First-principles data

| Compound | Case | Theory | Remark | Total ionisation cross section σ<sub>ion</sub> for 70 eV electrons [Å²] | Total ionisation cross section σ<sub>ion</sub> for 100 eV electrons [Å²] | Total ionisation cross section σ<sub>ion</sub> for 200 eV electrons [Å²] | Total ionisation cross section σ<sub>ion</sub> for 500 eV electrons [Å²] | Total ionisation cross section σ<sub>ion</sub> for 1000 eV electrons [Å²] |
|---|---|---|---|---|---|---|---|---|
| gaseous PCl2(SH) | name: dichloro(sulfanyl)phosphine | binary-encounter-Bethe (BEB) theory on Hartree-Fock orbitals with an ωB97M-V threshold | not checked against measurements | 13.0 | 12.3 | 9.39 | 5.32 | 3.17 |
| gaseous AsH(CF3) | name: hydrido(trifluoromethyl)arsenic | binary-encounter-Bethe (BEB) theory on Hartree-Fock orbitals with an ωB97M-V threshold | not checked against measurements | 7.54 | 7.74 | 6.69 | 4.24 | 2.66 |
| gaseous YOCl | name: chlorooxoyttrium | binary-encounter-Bethe (BEB) theory on Hartree-Fock orbitals with an ωB97M-V threshold | not checked against measurements; Hartree-Fock's electronic state may differ from DFT's | 9.80 | 9.51 | 7.55 | 4.44 | 2.69 |
| gaseous SiF(SH) | name: fluoro(sulfanyl)silicon | binary-encounter-Bethe (BEB) theory on Hartree-Fock orbitals with an ωB97M-V threshold | not checked against measurements | 7.72 | 7.40 | 5.77 | 3.37 | 2.04 |
| gaseous AlH2(SiMe3) | name: dihydrido(trimethylsilyl)aluminium | binary-encounter-Bethe (BEB) theory on Hartree-Fock orbitals with an ωB97M-V threshold | not checked against measurements | 16.3 | 15.3 | 11.6 | 6.56 | 3.92 |
| gaseous MoO2(NEtMe) | name: (ethylmethylamido)dioxomolybdenum | binary-encounter-Bethe (BEB) theory on Hartree-Fock orbitals with an ωB97M-V threshold | not checked against measurements; Hartree-Fock's electronic state may differ from DFT's | 15.8 | 15.8 | 13.2 | 8.01 | 4.93 |
| gaseous SiCl3(NiPr2) | name: trichloro(diisopropylamino)silane | binary-encounter-Bethe (BEB) theory on Hartree-Fock orbitals with an ωB97M-V threshold | not checked against measurements | 28.5 | 27.8 | 22.0 | 12.8 | 7.73 |
| gaseous Ti(MeCp)F3 | name: trifluoro(methylcyclopentadienyl)titanium | binary-encounter-Bethe (BEB) theory on Hartree-Fock orbitals with an ωB97M-V threshold | not checked against measurements; Hartree-Fock's electronic state may differ from DFT's | 16.7 | 17.1 | 14.6 | 9.11 | 5.67 |
| gaseous ZnMe(vinyl) | name: methyl(vinyl)zinc | binary-encounter-Bethe (BEB) theory on Hartree-Fock orbitals with an ωB97M-V threshold | not checked against measurements | 10.7 | 10.5 | 8.56 | 5.30 | 3.33 |
| gaseous ReO2(NH2) | name: amidodioxorhenium | binary-encounter-Bethe (BEB) theory on Hartree-Fock orbitals with an ωB97M-V threshold | not checked against measurements; Hartree-Fock's electronic state may differ from DFT's | 9.08 | 9.20 | 7.80 | 4.83 | 2.99 |
| gaseous TaH2Cl2 | name: dichlorodihydridotantalum | binary-encounter-Bethe (BEB) theory on Hartree-Fock orbitals with an ωB97M-V threshold | not checked against measurements; Hartree-Fock's electronic state may differ from DFT's | 11.2 | 10.8 | 8.39 | 4.84 | 2.92 |
| gaseous WHF3 | name: trifluorohydridotungsten | binary-encounter-Bethe (BEB) theory on Hartree-Fock orbitals with an ωB97M-V threshold | not checked against measurements; Hartree-Fock's electronic state may differ from DFT's | 7.12 | 7.48 | 6.70 | 4.36 | 2.76 |